Simulation summary

- a shorted capacitor of polar (Pca21) Hf0.5Zr0.5O2 (001) between W(110) electrodes, 8 cation planes thick, ordered alloy, bcc W strained to fit the film, abrupt single-domain model, polarization counted from cubic fluorite, polarized from bottom to top, with one added H atom in the top electrode, one per 79 Å², neutral cell, planes counted from the interface that the polarization points away from: r2SCAN+rVV10 (remark: not checked against measurements) LDOS at EF (cation plane 7) 0.0075 per eV per cation, LDOS at EF (cation plane 8) 0.19 per eV per cation